First-principles data

Fe5Ge3 in P63/mcm, Co substituting for Fe (8-fold site), 1 in 20 by r²SCAN+rVV10 => density of states within about 0.4 eV of the Fermi energy 0.692 states/eV per atom, spin polarisation of the electronic states near the Fermi level -55.39 %, maximum atom-resolved spin moment 2.826 μ_B